Simulation summary

adsorbed rhodium cluster of 2 atoms on clean distorted cubic TaN(100), lowest form found, unreacted with the surface
functional: GGA-PBEsol
remark: the same calculation in r2SCAN+rVV10 missed its lab check; a soft, vacancy-free slab, unlike the real crystal
binding energy per atom against isolated adatoms (positive if bound): 0.20 eV
energy to detach one atom as an isolated adatom: 0.40 eV
energy per atom relative to the bulk metal: 1.24 eV
binding energy per atom against free atoms (positive if bound): 5.44 eV